Simulation summary

Formula	Space group	Case	Functional	Remark	Result
alpha-Al2O3	R-3c	Ga on Al's site next to interstitial H, charge -1	r2SCAN	-	average net Bader charge of 3 oxygen atoms at a distance of 1.9 Å from the defect centre -1.59 e; Bader partial charge q on one aluminum atom lying 2.5 Å from the defect center 2.52 e; average net Bader charge of 3 oxygen atoms at a distance of 2.6 Å from the defect centre -1.68 e; Bader partial charge q on one aluminum atom lying 2.9 Å from the defect center 2.52 e; average net Bader charge of 3 oxygen atoms at a distance of 2.9 Å from the defect centre -1.63 e; average net Bader charge of 3 aluminum atoms at a distance of 3.0 Å from the defect centre 2.52 e
amorphous SiO2 with 4.1 OH groups/nm²	-	surface O atom (bonded to Si, and to Si of the adsorbate; accepting an H bond from O; 1.1 Å below the adsorbate-free surface's top heavy atom) beside reacted SiCl2 (inserted into a surface Si-O bond), coverage 0.69 per nm²	r2SCAN on r2SCAN+rVV10 geometries	one small patch, and a learned potential made the glass; the surface is metastable, as it has a lower form; other products may be lower	ground-state q_Bader(O) -1.62 e; Bader charge on core-ionised O, counting the hole's positive charge -0.92 e
orthorhombic-phase Hf0.5Zr0.5O2 with TiN(111) top and bottom electrodes and 5.6 O atoms added per nm²	-	O atom (bonded to 2 Zr at 2.10 to 2.43 Å and 2 Hf at 2.13 to 2.33 Å; 4.0 Å into the orthorhombic Hf0.5Zr0.5O2 from the electrode's outer plane that the polarization points away from) in a stack	r2SCAN	one small model of the interface; the oxide has a head-to-head domain wall	q_Bader(O) in the ground state -1.37 e; electron gain on the core-hole atom in bands within about 1 eV of the Fermi level 0.00
bare (-111) surface of monoclinic HfO2	-	surface O atom (bonded to 2 Hf, and to Mo of the adsorbate; 0.2 Å above the adsorbate-free surface's top heavy atom) beside the adsorbed product of the step MoO2Cl2 → MoO2Cl* + Cl*, coverage 0.76 per nm²	r2SCAN on r2SCAN+rVV10 geometries	the product may have lower forms	ground-state q_Bader(O) -1.12 e; Bader charge on core-ionised O, counting the hole's positive charge -0.73 e
NiAl(110) (clean surface)	-	O atom (bonded to C; one of 4 alike) of intact adsorbed Cr(CO)6, coverage 1.08 per nm²	r2SCAN on r2SCAN+rVV10 geometries	at best metastable, as a reacted form is lower; a charge-transfer final state, so the main line may lie higher	Bader charge on core-ionised O, counting the hole's positive charge -0.72 e; number of electrons gained by the adsorbate on core-hole formation from Bader analysis, which overestimates the charge transfer 0.88
HZO	Pc	aluminum-aluminum pair (Al_Zr–Al_Zr), polar orthorhombic phase, Hf and Zr in alternate (001) planes, charge -2	r2SCAN	-	Bader partial charge q on one oxygen atom lying 3.8 Å from the defect center -1.25 e; Bader partial charge q on one zirconium atom lying 4.3 Å from the defect center 2.65 e
periclase (magnesia)	-	hydrogen-fluorine pair (H_i–F_O), charge 0, atom: O with 6 Mg at 2.03 to 2.16 Å, 2.3 Å from the defect	r2SCAN	-	O Bader charge q (ground state) -1.66 e; O Bader charge variation ΔQ with respect to the perfect lattice 0.01 e
IGZO	P2/m	nitrogen-fluorine pair (N_O–F_O), Ga and Zn ordered in rows, charge 0, on the O site with 2 Ga at 1.88 to 2.15 Å and 2 Zn at 1.97 Å and the O site with 2 Ga at 1.89 to 1.90 Å and 2 Zn at 1.99 to 2.34 Å	r2SCAN	-	Bader partial charge q on one oxygen atom lying 3.9 Å from the defect center -1.28 e; Bader partial charge q on one indium atom lying 4.1 Å from the defect center 1.94 e; Bader partial charge q on one oxygen atom lying 4.1 Å from the defect center -1.30 e
hydroxylated anatase TiO2(001) at a terminal OH coverage of 4.7 nm⁻²	-	surface O atom (bonded to Mo of the adsorbate; 3.0 Å above the adsorbate-free surface's top heavy atom) beside reacted MoF6 (split into F5MoO (with O from the slab, on Ti) and F (on Ti)), coverage 0.78 per nm²	r2SCAN on r2SCAN+rVV10 geometries	the real surface's full reconstruction is left out; other products may be lower; less sure, as electrons probably drifted into a level that the hole pulls down	Bader charge on core-ionised O, counting the hole's positive charge -0.42 e
cubic indium(III) oxide	-	silicon-silicon pair (Si_In–Si_In), charge +2, on the In site with 6 O at 2.13 to 2.23 Å, atom: O with 1 Si at 1.69 Å and 2 In at 2.35 to 2.48 Å, 1.7 Å from the defect	r2SCAN	-	O Bader charge q (ground state) -1.49 e; O Bader charge variation ΔQ with respect to the perfect lattice -0.20 e
monoclinic zirconium dioxide	P2_1/c	hydrogen-fluorine pair (H_i–F_i), charge 0, atom: O with 1 H at 0.97 Å, 3 Zr at 2.21 to 2.37 Å, 1 F at 2.27 Å and 2 O at 2.51 to 2.69 Å, 1.0 Å from the defect	r2SCAN	-	O Bader charge q (ground state) -1.34 e; O Bader charge variation ΔQ with respect to the perfect lattice -0.04 e
Si(100)-(2×1), with one NH2 and one H on each dimer, and every NH2 on the same side of the row	-	O atom (bonded to 2 Si of the surface) of reacted H2O2 (split into H2O (with no bond to the surface) and O (on Si)), coverage 0.85 per nm²	r2SCAN on r2SCAN+rVV10 geometries	other products may be lower	ground-state q_Bader(O) -1.63 e; Bader charge on core-ionised O, counting the hole's positive charge -0.95 e; number of electrons gained by the adsorbate on core-hole formation from Bader analysis, which overestimates the charge transfer 0.31
Ru(0001) surface with a 1/4 ML p(2×2) oxygen adlayer in hcp hollow sites	-	O atom (in CO; bonded to C) of reacted W(CO)6 (split into C5O5W (on Ru) and CO (on Ru)), coverage 0.99 per nm²	r2SCAN on r2SCAN+rVV10 geometries	other products may be lower	ground-state q_Bader(O) -1.14 e; Bader charge on core-ionised O, counting the hole's positive charge -0.72 e; number of electrons gained by the adsorbate on core-hole formation from Bader analysis, which overestimates the charge transfer 0.98
c-boron nitride	-	vacancy-oxygen pair (V_B–O_N), charge -2, atom: O with 3 B at 1.52 Å, part of the defect	r2SCAN	-	O Bader charge q (ground state) -1.59 e
(2×2) phase of fcc-site O on Ir(111) at 1/4 ML coverage	-	surface O atom (bonded to Ir, and to C of the adsorbate; 0.8 Å above the adsorbate-free surface's top heavy atom) beside intact adsorbed CoCp(CO)2, coverage 0.98 per nm²	r2SCAN on r2SCAN+rVV10 geometries	partly dissociated, with a bond stretched by over 18%; at best metastable, as a reacted form is lower; a bond of the surface opens	ground-state q_Bader(O) -1.06 e; Bader charge on core-ionised O, counting the hole's positive charge -0.70 e
wurtzite zinc(II) oxide	-	vacancy-fluorine pair (V_Zn–F_O), charge -1	r2SCAN	-	average net Bader charge of 2 oxygen atoms at a distance of 4.0 Å from the defect centre -1.27 e; average net Bader charge of 2 zinc atoms at a distance of 4.2 Å from the defect centre 1.27 e